InGaZnO₄ in the amorphous state, O atom (bonded to 2 Ga and 1 Zn; 3.93 Å from the defect) at an O vacancy holding one H (charge +1; as H on metal; the missing O was bonded to 1 Ga and 3 Zn; nearest metals Zn at 1.8 Å, Zn at 1.9 Å, Zn at 2.6 Å, Ga at 3.0 Å and In at 3.4 Å) by LAK on r²SCAN geometries (remark: such values missed their lab check; a learned potential made the glass) -> quadrupole coupling C_Q of ¹⁷O 3.27 MHz
amorphous In-Ga-Zn oxide (In:Ga:Zn = 2:1:1), O atom (bonded to 2 In, 1 Ga and 1 Zn; 2.76 Å from the defect) at interstitial H (charge -1; as H on metal; nearest metals In at 1.8 Å, In at 2.3 Å, Zn at 2.4 Å, Zn at 3.0 Å and Zn at 3.1 Å) by DFT (r2SCAN) (remark: such values missed their lab check; a learned potential made the glass; usually not the lowest form at this charge) -> quadrupole coupling C_Q of ¹⁷O -3.26 MHz, field-gradient asymmetry η 0.12
non-crystalline In–Ga–Zn oxide with [In]:[Ga]:[Zn] = 2:1:3, O atom (bonded to 2 In and 2 Zn; 2.99 Å from the defect) at an O vacancy holding one H (charge +1; as H on metal; the missing O was bonded to 1 In, 1 Ga and 2 Zn; nearest metals Ga at 1.8 Å, Zn at 2.0 Å, Zn at 2.4 Å, In at 2.6 Å and Zn at 3.5 Å) by HSE06 on r²SCAN geometries (remark: such values missed their lab check; a learned potential made the glass) -> quadrupole coupling C_Q of ¹⁷O 5.85 MHz
Ga₂O₃ in the amorphous state, O atom (bonded to 3 Ga; 3.53 Å from the defect) at interstitial H (charge -1; as H on metal; nearest metals Ga at 1.6 Å, Ga at 2.0 Å, Ga at 2.7 Å, Ga at 2.8 Å and Ga at 3.2 Å) by LAK on r²SCAN geometries (remark: such values missed their lab check; a learned potential made the glass; usually not the lowest form at this charge) -> quadrupole coupling C_Q of ¹⁷O 5.10 MHz
amorphous ternary oxide containing gallium and zinc in a mole ratio of 5 to 1, O atom (bonded to 4 Ga; 3.26 Å from the defect) at interstitial H (charge +1; as a hydroxyl; nearest metals Ga at 2.5 Å, Ga at 2.5 Å, Zn at 2.5 Å, Zn at 2.5 Å and Ga at 2.6 Å) by HSE06 on r²SCAN geometries (remark: such values missed their lab check; a learned potential made the glass; includes a lasting rearrangement of the glass) -> quadrupole coupling C_Q of ¹⁷O -2.22 MHz
amorphous In-Ga-Zn oxide (In:Ga:Zn = 2:2:1), O atom (bonded to 3 In and 1 Ga; 3.99 Å from the defect) at interstitial H (charge +1; as a hydroxyl; nearest metals In at 2.6 Å, In at 2.8 Å, In at 2.9 Å, In at 3.0 Å and Ga at 3.1 Å) by DFT (r2SCAN) (remark: such values missed their lab check; a learned potential made the glass) -> quadrupole coupling C_Q of ¹⁷O -3.58 MHz, field-gradient asymmetry η 0.85
amorphous ternary oxide containing indium and zinc in a mole ratio of 2 to 1, O atom (bonded to 4 In; to 3 In without the defect; 3.34 Å from the defect) at interstitial H (charge -1; as H on metal; nearest metals In at 1.8 Å, In at 1.9 Å, Zn at 2.9 Å, In at 3.0 Å and Zn at 3.4 Å) by DFT (r2SCAN) (remark: such values missed their lab check; a learned potential made the glass; usually not the lowest form at this charge) -> quadrupole coupling C_Q of ¹⁷O 2.17 MHz, field-gradient asymmetry η 0.68
non-crystalline In–Ga–Zn oxide with [In]:[Ga]:[Zn] = 2:3:1, O atom (bonded to 3 In and 1 Zn; 3.65 Å from the defect) at interstitial H (charge +1; as a hydroxyl; nearest metals In at 2.7 Å, In at 2.8 Å, In at 2.9 Å, In at 2.9 Å and In at 3.0 Å) by LAK on r²SCAN geometries (remark: such values missed their lab check; a learned potential made the glass) -> quadrupole coupling C_Q of ¹⁷O -1.99 MHz